Computed values

hcp calcium metal (P63/mmc) by LDA (remark: doubtful) => DOS near EF (about ±0.2 eV) 1.269 states/eV per atom
Pt3In2Cu (P-3m1), on the lattice of Pt3Ag2Cu by HISS => DOS near EF (about ±0.2 eV) 0.407 states/eV per atom
inverse Heusler Fe2CoGe by LDA => DOS near EF (about ±0.2 eV) 0.636 states/eV per atom, average band velocity magnitude at EF 3.314 10⁵ m/s, DOS spin polarization near EF -6.28 %, maximum atom-resolved spin moment 2.770 Bohr magnetons
Nb4Rh (R-3m) by r²SCAN => DOS near EF (about ±0.2 eV) 0.800 states/eV per atom, direction-averaged Drude plasma frequency 5.007 eV, basal-plane Drude plasma energy ħω_p 4.883 eV, orientation-averaged ρλ product 9.915 10⁻¹⁶ Ω m², ρλ figure of merit for basal-plane transport 10.15 10⁻¹⁶ Ω m², ρλ product along [001] 9.479 10⁻¹⁶ Ω m²
TiW (P4/nmm) by rSCAN => DOS near EF (about ±0.2 eV) 1.341 states/eV per atom, average band velocity magnitude at EF 3.294 10⁵ m/s
TiTaNb2Mo4 (R-3m), on the lattice of TiTaW2Mo4 by rVV10 => DOS near EF (about ±0.2 eV) 0.895 states/eV per atom
B4N2PAs (P3m1) by WC => DOS near EF (about ±0.2 eV) 0.021 states/eV per atom
NbPt2S3Se3 (P3m1) by r2SCAN+D3(BJ) => DOS near EF (about ±0.2 eV) 0.267 states/eV per atom
HfPdGe (P63mc) by r²SCAN => DOS near EF (about ±0.2 eV) 0.248 states/eV per atom, direction-averaged Drude plasma frequency 2.116 eV, basal-plane Drude plasma energy ħω_p 2.299 eV, intraband plasma energy for polarisation parallel to the c axis 1.695 eV, orientation-averaged ρλ product 45.34 10⁻¹⁶ Ω m², ρλ figure of merit for basal-plane transport 45.99 10⁻¹⁶ Ω m²
In3Ga2N4As (R3m) by r²SCAN => DOS near EF (about ±0.2 eV) 0.055 states/eV per atom
SrLaAu2P2 (P-3m1), -3.6% uniaxial strain along [11-20] by HSE06 => DOS near EF (about ±0.2 eV) 0.298 states/eV per atom, energy relative to the unstrained structure 13.13 meV/atom, uniaxial stress (tension positive) -5.094 GPa
Li2IrGa (F-43m) by LDA => DOS near EF (about ±0.2 eV) 0.290 states/eV per atom, average band velocity magnitude at EF 8.245 10⁵ m/s
SnSTe (R-3m), on the lattice of TiSTe by rev-vdW-DF2 => DOS near EF (about ±0.2 eV) 0.450 states/eV per atom
TaTiN (P-3m1) by HSE06 => DOS near EF (about ±0.2 eV) 0.262 states/eV per atom
La2AgIn3 (P3m1), at 4.5 GPa by MS1 => DOS near EF (about ±0.2 eV) 0.199 states/eV per atom
AgAlB4 (Immm) by r2SCAN+D3(BJ) => DOS near EF (about ±0.2 eV) 0.174 states/eV per atom